Computed values

InGaAlSb3 [P3m1] | DFT-PBEsol | theoretical density 5.177 g/cc | average distance from each atom to its closest neighbor 2.683 angstrom | cell parameter a 4.435 angstrom | lattice parameter c 10.86 angstrom | mean Sb-site bond distance (CN = 4) 2.717 angstrom
CuInAl [Amm2], uniaxially strained by +0.5% along [100] | DFT-PBE | volume per atom 17.7 Å3/atom
germanium(II) sulfide, 2D sheet, biaxial in-plane strain ε = +0.5% | DFT-PBE | lowest Γ-point phonon frequency excluding acoustic modes (imaginary reported as negative) 87.17 cm-1
Ti3SiO8 [Cmmm], [010]–[100] shear strain: +3.6% | DFT-r2SCAN | calculated minimum direct band gap 2.037 eV